Simulation summary

- niobium metal (Nb) (Im-3m), titanium replacing niobium at the pure screw (1/2)⟨111⟩ dislocation, dislocation with b = 1/2⟨111⟩ lying along ⟨111⟩, defect–image distance 8.5 Å along the line: PBEsol distance between Ti and its closest neighboring atom at the core 2.73 Å, Löwdin atomic charge of Ti at the dislocation core 0.37 e, distance r from the core center, most stable site 1.4 Å, excess Voronoi volume of its most stable site in the clean dislocation core 2.8 %
- interstitial Ti atom in fluorinated silicate glass (SiOF) containing 7% F, charge state +2, averaged over the lowest-energy site in each cell: r2SCAN (remark: this method missed its lab check; the glass is a bond-switching model) distance from Ti to its nearest neighbor 2.18 Å